Calculated properties

Task: estimate the r²SCAN result for N on O's site next to a vacancy of O in cubic Y2O3 (Ia-3) (charge 0, C1 symmetry, local vibrational mode: the only one, mainly a stretch of Y-N) (remark: may lie within the host's longitudinal optical band).
Answer: share of the mode's kinetic energy (on the defect's N) 0.66, share of the mode's kinetic energy (on a Y 2.20 Å from the defect's N) 0.02 and angle of the motion from a ⟨111⟩ direction (for the defect's N) 4 degrees

Task: estimate the r²SCAN result for fluorine at an interstitial site in bixbyite diindium trioxide (charge -1, C3 symmetry, local vibrational mode: the highest of 2, mostly of atoms other than the defect's F, 2-fold degenerate) (remark: may lie within the host's longitudinal optical band).
Answer: share of the mode's kinetic energy (on the defect's F) 0.03

Task: estimate the r²SCAN result for a complex of fluorine on the oxygen site and hydrogen at an interstitial site in cubic scandium sesquioxide (charge 0, C1 symmetry, local vibrational mode: the highest of 3).
Answer: share of the mode's kinetic energy (on the defect's H) 0.98 and angle of the motion from a ⟨111⟩ direction (for the defect's H) 14 degrees

Task: estimate the r²SCAN result for a complex of interstitial carbon and interstitial carbon in carbon (Fd-3m) (charge 0, C1 symmetry, local vibrational mode: the 4th highest of 5 found about its light atoms, mainly a stretch of C-C) (remark: the defect has a further local mode, which wasn't calculated).
Answer: share of the mode's kinetic energy (on the defect's C with the longer distance to its nearest C) 0.49, share of the mode's kinetic energy (on a C 1.38 Å from the defect's C) 0.46 and angle of the motion from a ⟨100⟩ direction (for the defect's C with the longer distance to its nearest C) 20 degrees